Computed values

At the LAK on r2SCAN geometries level, an O atom (bonded to 1 In, 2 Ga and 1 Zn at 1.90 to 2.20 Å) in amorphous-phase InGaZnO₄ (quenched sample no. 4, free of defects) (remark: such values missed their lab check; a learned potential made the glass) shows a quadrupole coupling C_Q of ¹⁷O of -2.42 MHz.
At the HSE06-D3(BJ)//r2SCAN+rVV10 level, the reaction Ru(dmbd)(CO)3 → Ru(dmbd)(CO)2* + CO (Ru(dmbd)(CO)3 = tricarbonyl(2,3-dimethylbutadiene)ruthenium) on methylated amorphous SiO2 (a model of SiOCH), with 2.8 Si-CH3 and 1.4 OH per nm² (1.45 nm² cell) (remark: not checked against measurements; one patch of a glass that a learned potential made; the slab may have a lower form) shows a reaction energy (from the separated reactants to the adsorbed products) of 0.59 eV, a reaction energy (from the separated reactants to the separated products) of 0.97 eV and a desorption energy of the gaseous product of 0.38 eV.